DFT (r2SCAN) run on Sn₂Ga₃IrSc₃ [P6̄2m] finished: V_zz at the Sc nucleus = -1.44 ×10²¹ V/m², EFG asymmetry parameter η at the Sc site = 0.68, absolute value of the nuclear quadrupole coupling constant of scandium = 7.64 MHz, position of the highest-frequency peak in the scandium NQR spectrum = 1.56 MHz, V_zz at the Ga nucleus = -9.59 ×10²¹ V/m², EFG asymmetry parameter η at the Ga site = 0.13